Calculated properties

Within LDA on r2SCAN+rVV10 geometries, a shorted capacitor of polar (Pca21) Hf0.5Zr0.5O2 (001) between Mo(110) electrodes (8 cation planes thick, ordered alloy, bcc Mo strained to fit the film, single domain, polarization counted from cubic fluorite, with Si in place of all the outermost cations at its top interface, polarized away from the top interface) (remark: the same calculation in HSE06 missed its lab check) is found to have a Φ_n (P pointing away from the interface) of 1.40 eV.
Within HSE06 band edges on the r2SCAN+rVV10 line-up, a shorted capacitor of polar (Pca21) ZrO2 (111) between Ru(0001) electrodes (8 cation planes thick, hcp Ru strained to fit the film, abrupt single-domain model, polarization counted from cubic fluorite) (remark: this method missed its lab check) is found to have a Φ_n (P pointing away from the interface) of 2.04 eV, an electron injection barrier at the electrode to which the polarization points of 2.30 eV, a hole SBH at the interface on the tail side of the polarization vector of 3.48 eV and a hole SBH at the interface on the head side of the polarization vector of 3.22 eV.
a w-Ga₀.₆₇Sc₀.₃₃N(0001) capacitor (Ta(110) electrodes, shorted, V = 0) (8 cation planes thick, ordered alloy with zigzag chains of the minority cation, bcc Ta strained to the film, single domain) was studied in PBEsol with a finer k-mesh on r2SCAN+rVV10 geometries (remark: the same calculation in HSE06 missed its lab check; the electrode is strained by up to 6.4%; an interface reacted; rough, as the potential in the film isn't linear), where its Φ_n (P pointing away from the interface) equals 1.03 eV, its electron injection barrier at the electrode to which the polarization points equals 0.92 eV, its hole SBH at the interface on the tail side of the polarization vector equals 1.96 eV and its hole SBH at the interface on the head side of the polarization vector equals 2.07 eV.
Within PBEsol with a finer k-mesh on r2SCAN+rVV10 geometries, a wurtzite Al₀.₆₇Sc₀.₃₃N(0001) capacitor with Co(0001) electrodes under short-circuit boundary conditions (t = 8 cation layers, cation-ordered alloy (minority species in zigzag chains), Co (hcp) lattice-matched to the film by straining the metal, abrupt monodomain model) (remark: the same calculation in HSE06 missed its lab check; an electrode reconstructed) is found to have a Φ_n (P pointing away from the interface) of 1.20 eV, an electron injection barrier at the electrode to which the polarization points of 1.29 eV, a hole SBH at the interface on the tail side of the polarization vector of 1.62 eV and a hole SBH at the interface on the head side of the polarization vector of 1.53 eV.
monoclinic P21/c ZrO₂ (001) sandwiched between O-terminated RuO₂(100) electrodes under short-circuit conditions (8 cation planes thick, clamped to the polar phase's lattice, twofold axis a along the polar phase's long axis, rutile RuO2 strained to fit the film, abrupt single-domain model) was studied in HSE06 band edges on the r2SCAN+rVV10 line-up (remark: this method missed its lab check; an electrode reconstructed), where its mean electron SBH of the two contacts equals 2.96 eV and its p-type SBH (average of both contacts) equals 2.33 eV.
a w-Al₀.₈₆B₀.₁₄N(0001) capacitor (Pt(111) electrodes, shorted, V = 0) (monodomain ferroelectric 8 cation layers thick, fcc Pt strained to be commensurate with it, less abundant cation ordered into zigzag chains, sharp interfaces) was studied in PBEsol with a finer k-mesh on r2SCAN+rVV10 geometries (remark: the same calculation in HSE06 missed its lab check; an electrode reconstructed), where its Φ_n (P pointing away from the interface) equals 3.31 eV, its electron injection barrier at the electrode to which the polarization points equals 3.26 eV, its hole SBH at the interface on the tail side of the polarization vector equals 1.15 eV and its hole SBH at the interface on the head side of the polarization vector equals 1.19 eV.
a wurtzite Al₀.₆₇Sc₀.₃₃N(0001) capacitor with Ru(0001) electrodes under short-circuit boundary conditions (8 cation planes thick, ordered alloy with zigzag chains of the rarer cation, hcp Ru strained to fit the film, abrupt single-domain model, with 1 N added for each outermost cation at its top interface, polarized away from the top interface) was studied in TASK on r2SCAN+rVV10 geometries (remark: the same calculation in HSE06 missed its lab check), where its Φ_n (P pointing away from the interface) equals 3.04 eV, its electron injection barrier at the electrode to which the polarization points equals 2.00 eV, its hole SBH at the interface on the tail side of the polarization vector equals 0.70 eV and its hole SBH at the interface on the head side of the polarization vector equals 1.74 eV.
(0001)-oriented wurtzite Al₀.₆₇Sc₀.₃₃N between short-circuited titanium-terminated TiN(111) electrodes (film 8 cation planes thick, ordered alloy, zigzag chains of the rarer cation, NaCl-structure TiN coherently strained to the film, abrupt single-domain model, Mo-substituted first metal plane of the top electrode, P toward the top interface) was studied in TASK on r2SCAN+rVV10 geometries (remark: the same calculation in HSE06 missed its lab check; the electrode is strained by up to 5.6%), where its Φ_n (P pointing away from the interface) equals 0.92 eV, its electron injection barrier at the electrode to which the polarization points equals 2.08 eV, its hole SBH at the interface on the tail side of the polarization vector equals 3.09 eV and its hole SBH at the interface on the head side of the polarization vector equals 1.94 eV.
Within HSE06 band edges on the r2SCAN+rVV10 line-up, an MFM capacitor at V = 0 (film: Pca21 ZrO₂ (001), both electrodes: W (110)) (8 cation planes thick, bcc W strained to fit the film, abrupt single-domain model, polarization counted from cubic fluorite, with 1/2 O added and 1/2 H added for each outermost cation at its top interface, polarized toward the top interface) (remark: this method missed its lab check) is found to have a Φ_n (P pointing away from the interface) of 1.96 eV, an electron injection barrier at the electrode to which the polarization points of 1.73 eV, a hole SBH at the interface on the tail side of the polarization vector of 3.61 eV and a hole SBH at the interface on the head side of the polarization vector of 3.83 eV.
Within spin-polarized r2SCAN+rVV10 on geometries relaxed without spin, the short-circuited V/KNbO₃/V heterostructure (tetragonal P4mm film, all layers (001)-oriented) (16 cation planes thick, ending in NbO2 below and KO above, bcc V strained to fit the film, abrupt single-domain model, polarized away from the top interface) (remark: the same calculation in HSE06 missed its lab check; the electrode is strained by up to 5.8%; sensitive to the k-mesh; carriers spilled into the film in r2SCAN+rVV10, so barriers and fields reflect a pinned band edge, not the interface) is found to have a Φ_n (P pointing away from the interface) of -0.38 eV, an electron injection barrier at the electrode to which the polarization points of -0.23 eV, a hole SBH at the interface on the tail side of the polarization vector of 2.37 eV and a hole SBH at the interface on the head side of the polarization vector of 2.21 eV.
Within LDA on r2SCAN+rVV10 geometries, a w-Al₀.₇₅Sc₀.₂₅N(0001) capacitor (V(110) electrodes, shorted, V = 0) (8 cation planes thick, ordered alloy with zigzag chains of the minority cation, bcc V strained to the film, single domain) (remark: the same calculation in HSE06 missed its lab check; the electrode is strained by up to 5.3%; an interface reacted) is found to have a Φ_n (P pointing away from the interface) of 0.88 eV, an electron injection barrier at the electrode to which the polarization points of 1.38 eV, a hole SBH at the interface on the tail side of the polarization vector of 2.70 eV and a hole SBH at the interface on the head side of the polarization vector of 2.20 eV.
the short-circuited Au/PbZr₀.₅Ti₀.₅O₃/Au heterostructure (tetragonal P4mm film, all layers (001)-oriented) (17 cation planes thick, ending in PbO, ordered alloy, fcc Au strained to fit the film, abrupt single-domain model) was studied in HSE06 band edges on the r2SCAN+rVV10 line-up (remark: this method missed its lab check), where its Φ_n (P pointing away from the interface) equals 2.48 eV, its electron injection barrier at the electrode to which the polarization points equals 1.31 eV, its hole SBH at the interface on the tail side of the polarization vector equals 1.07 eV and its hole SBH at the interface on the head side of the polarization vector equals 2.24 eV.
Within TASK on r2SCAN+rVV10 geometries, a w-Al₀.₆₇Sc₀.₃₃N(0001) capacitor (Mo(110) electrodes, shorted, V = 0) (8 cation planes thick, ordered alloy with zigzag chains of the rarer cation, bcc Mo strained to fit the film, single domain, with Y in place of all the outermost cations at its top interface, polarized away from the top interface) (remark: the same calculation in HSE06 missed its lab check; carriers spilled into the film in r2SCAN+rVV10, so barriers and fields reflect a pinned band edge, not the interface) is found to have a Φ_n (P pointing away from the interface) of -0.39 eV, an electron injection barrier at the electrode to which the polarization points of 1.94 eV, a hole SBH at the interface on the tail side of the polarization vector of 4.43 eV and a hole SBH at the interface on the head side of the polarization vector of 2.10 eV.
Within r2SCAN+rVV10, a shorted capacitor of tetragonal (P4mm) KNbO3 (001) between Fe(001) electrodes (17 cation planes thick, ending in KO, bcc Fe strained to fit the film, abrupt single-domain model) (remark: the same calculation in HSE06 missed its lab check; sensitive to the k-mesh; carriers spilled into the film in r2SCAN+rVV10, so barriers and fields reflect a pinned band edge, not the interface) is found to have a Φ_n (P pointing away from the interface) of 0.37 eV, an electron injection barrier at the electrode to which the polarization points of -0.48 eV, a hole SBH at the interface on the tail side of the polarization vector of 1.60 eV and a hole SBH at the interface on the head side of the polarization vector of 2.45 eV.
the SrMoO₃(001)/BaTiO₃(001)/SrRuO₃(001) stack, listed top to bottom, with both electrodes SrO-terminated and tetragonal P4mm BaTiO₃, short-circuited (17 cation planes thick, ending in TiO2, cubic perovskite SrRuO3 and cubic perovskite SrMoO3 strained to fit the film, abrupt single-domain model, polarized away from the top interface, reached by spontaneous reversal from the opposite polarity) was studied in TASK on r2SCAN+rVV10 geometries (remark: the same calculation in HSE06 missed its lab check; sensitive to the k-mesh; sensitive to spin; a band edge is near the Fermi level in r2SCAN+rVV10, so carriers may spill into the film), where its Φ_n (P pointing away from the interface) equals 0.51 eV, its electron injection barrier at the electrode to which the polarization points equals 0.29 eV, its hole SBH at the interface on the tail side of the polarization vector equals 2.11 eV and its hole SBH at the interface on the head side of the polarization vector equals 2.33 eV.
Within PBEsol on r2SCAN+rVV10 geometries, a shorted capacitor of polar (Pca21) HfO2 (111) between Ni(111) electrodes (6 cation planes thick, fcc Ni strained to fit the film, abrupt single-domain model, polarization counted from cubic fluorite) (remark: the same calculation in HSE06 missed its lab check) is found to have a Φ_n (P pointing away from the interface) of 1.77 eV, an electron injection barrier at the electrode to which the polarization points of 1.80 eV, a hole SBH at the interface on the tail side of the polarization vector of 2.58 eV and a hole SBH at the interface on the head side of the polarization vector of 2.56 eV.